Calculated properties

Crystal  Space group  Case  measured  Theory  Calculated smallest valence-to-conduction band gap at the same k-point [eV]
HfCu2BaSe4  I222, No. 23  -  -  r²SCAN+SOC  1.607
LuOBr  R-3m  -  -  r²SCAN+D3(BJ)  4.454
In4P3As  R3m  (11-20) surface, 10.5 Å film  -  r2SCAN  1.323
HfCu2SSe2  C2/m, No. 12  -  -  HSE06  1.642
Sb3AsS6  P21/m, No. 11  -  -  v2-sregTM  0.525
SrNa2O2  P-3m1, No. 164  -  -  HISS+SOC  5.119
AuBiAs  P213  (001) surface, 6.6 Å film  -  PBEsol+D3(BJ)  0.225
InKGe2O6 (001) surface  C2/c, No. 15  d_slab = 10.9 Å  -  HISS  4.053
Sn3SeTe2 (11-20) surface  P-3m1, No. 164  d_slab = 4.4 Å  -  HSE06  1.669
Bi2S2Te  R-3m, No. 166  -  -  HISS+SOC  0.643
ordered MoS1.25Se0.5Te0.25  Pm, No. 6  two-dimensional crystal, N = 3 layers  -  HSE06+D3  1.076
BiGaTe2 (10-10) surface  R-3m, No. 166  d_slab = 7.6 Å  -  HISS  0.770
CdCu2SiSe3Te (010) surface  Cm, No. 8  d_slab = 12.3 Å  -  HSEsol  1.966
copper germanium selenide (100) surface  Cmc21, No. 36  d_slab = 17.5 Å  bulk Cu2GeSe3 (Imm2): band gap = 0.8 eV  HSE06  1.208
ullmannite-type IrSbSe (001) surface  P213, No. 198  d_slab = 12.4 Å  -  TASK  0.785
Cu2CrS4  P-42m  sheet, 3 layers  -  r²SCAN+rVV10  0.635